Computed values

the gas-phase reaction GaH2(OEt) → GaH3 + MeCHO was studied in PBE0-D3(BJ) (remark: not checked against measurements), where its ΔH_rxn at 298 K equals 131.0 kJ/mol and its ΔrS(298 K, 1 bar) equals 143 J/(mol K).